Calculated properties

| formula | case | functional | remark | result |
|---|---|---|---|---|
| clean amorphous InGaZnO4 surface | surface O atom (bonded to In, and to C and Al of the adsorbate; 0.7 Å above the adsorbate-free surface's top heavy atom) beside reacted AlMe2Cl (split into CH3AlCl (on O) and CH3 (on O)), coverage 0.86 per nm² | r2SCAN ΔSCF on r2SCAN+rVV10 geometries | its lab check passed, but had no case like this; one small patch, and a learned potential made the glass; other products may be lower | core-level O 1s binding energy (from the vacuum level of the adsorbate-free surface, calibrated to one measured line) 538.15 eV; core-level O 1s binding-energy shift (relative to the substrate's own line) 2.11 eV; initial-state part of the O 1s shift (relative to the substrate's own line) 1.03 eV; final-state (screening) part of the O 1s shift (relative to the substrate's own line) 1.08 eV |
| clean (111) surface of copper | O atom (bonded to S, and to 2 Cu of the surface) of intact adsorbed SO2, coverage 1.14 per nm² | RPBE ΔSCF on r2SCAN+rVV10 geometries | - | core-level O 1s binding energy (from the Fermi level, calibrated to one measured line) 530.32 eV |
| amorphous HfO2 surface with OH at an areal density of 6.7 nm⁻² | surface O atom (bonded to 2 Hf, and to Al of the adsorbate; 1.6 Å below the adsorbate-free surface's top heavy atom) beside intact adsorbed AlCl3, coverage 0.84 per nm² | PBEsol ΔSCF on r2SCAN+rVV10 geometries | its lab check passed, but had no case like this; one small patch, and a learned potential made the glass; a bond of the surface opens | core-level O 1s binding energy (from the vacuum level of the adsorbate-free surface, calibrated to one measured line) 535.32 eV; core-level O 1s binding-energy shift (relative to the substrate's own line) 0.81 eV |
| hydrogen-passivated Si(110) surface with one H per outermost Si atom | O atom (in C5H9O2; bonded to C, and to Si of the surface; accepting an H bond from O) of reacted acetylacetone (enol) (turned into C5H9O2 (with H from the slab, on Si)), coverage 0.80 per nm² | r2SCAN ΔSCF on r2SCAN+rVV10 geometries | other products may be lower | core-level O 1s binding energy (from the vacuum level of the adsorbate-free surface, calibrated to one measured line) 536.19 eV |
| gaseous tetraisopropoxohafnium (Hf(OiPr)4) | O atom (bonded to C and Hf; one of 4 alike), isolated molecule | PBEsol ΔSCF on r2SCAN+rVV10 geometries | its lab check passed, but lacked some of these elements | core-level O 1s binding energy (from the vacuum level, calibrated to one measured line) 536.52 eV; core-level O 1s binding-energy shift (relative to O bonded to 2 H in gaseous H2O) -3.38 eV |
| monoclinic HfO2(010) slab contacted on both sides by TiN(001), with a surplus of 3.7 O atoms nm⁻² | O atom (bonded to 4 Hf at 2.12 to 2.33 Å; 2.5 Å from the defect's centre; 4.3 Å into the monoclinic HfO2(010) from the electrode's outer plane) at an O vacancy (2.0 Å into the monoclinic HfO2(010) from the electrode's outer plane) in a stack | r2SCAN ΔSCF | atoms' shifts narrowly missed their lab check; one small model of the interface; a lower structure may be missing; the oxide's binding energies are probably too high | core-level O 1s binding energy (from the Fermi level, calibrated to one measured line) 531.06 eV |
| ZrO2(-111) (monoclinic, hydroxylated, bridging OH at 4.5 nm⁻²) | surface O atom (bonded to 2 Zr, and to Si of the adsorbate; 0.3 Å below the adsorbate-free surface's top heavy atom) beside the adsorbed product of the step O-H* + SiMe3(NMe2) → O-SiMe3* + HNMe2, coverage 0.75 per nm² | HSE06 ΔSCF on r2SCAN+rVV10 geometries | its lab check passed, but had no case like this; the product may have lower forms | core-level O 1s binding energy (from the vacuum level of the adsorbate-free surface, calibrated to one measured line) 535.37 eV; core-level O 1s binding-energy shift (relative to the substrate's own line) 0.74 eV |
| amorphous SiO2 surface with OH at an areal density of 4.1 nm⁻² | surface O atom (bonded to H and Si, and to Hf of the adsorbate; donating an H bond to O; 1.3 Å below the adsorbate-free surface's top heavy atom; one of 2 alike) beside intact adsorbed HfCl4, coverage 0.69 per nm² | PBEsol ΔSCF on r2SCAN+rVV10 geometries | its lab check passed, but had no case like this; one small patch, and a learned potential made the glass; the surface is metastable, as it has a lower form | core-level O 1s binding energy (from the vacuum level of the adsorbate-free surface, calibrated to one measured line) 538.98 eV; core-level O 1s binding-energy shift (relative to the substrate's own line) 0.81 eV |
| bare CoSi2(111), ending in a Si-Co-Si trilayer | O atom (in C4CoO4; bonded to C, and to Si of the surface) of reacted Co2(CO)8 (split into 2 × C4CoO4 (on Co and Si)), coverage 0.91 per nm² | PBEsol ΔSCF on r2SCAN+rVV10 geometries | its lab check passed, but had no case like this; other products may be lower | core-level O 1s binding energy (from the Fermi level, calibrated to one measured line) 532.30 eV |
| clean GaN(10-10) surface | O atom (bonded to H and C, and to Ga of the surface; donating an H bond to N) of intact adsorbed EtOH, coverage 1.01 per nm² | r2SCAN ΔSCF on r2SCAN+rVV10 geometries | its lab check passed, but had no case like this; at best metastable, as a reacted form is lower | core-level O 1s binding energy (from the vacuum level of the adsorbate-free surface, calibrated to one measured line) 537.36 eV |
| hydroxylated α-Al2O3(0001), with 15.3 bridging OH per nm² | surface O atom (bonded to H and 2 Al, and to Hf of the adsorbate; donating 2 H bonds to O; level with the adsorbate-free surface's top heavy atom; one of 3 alike) beside intact adsorbed HfI4, coverage 0.73 per nm² | HSE06 ΔSCF on r2SCAN+rVV10 geometries | its lab check passed, but had no case like this | core-level O 1s binding energy (from the vacuum level of the adsorbate-free surface, calibrated to one measured line) 536.09 eV; core-level O 1s binding-energy shift (relative to the substrate's own line) 1.94 eV |
| clean (111) surface of rhodium | O atom (bonded to 3 Rh of the surface) of reacted O3 (split into O (on Rh) and O2 (on Rh)), coverage 1.01 per nm² | PBEsol ΔSCF on r2SCAN+rVV10 geometries | other products may be lower | core-level O 1s binding energy (from the Fermi level, calibrated to one measured line) 530.18 eV |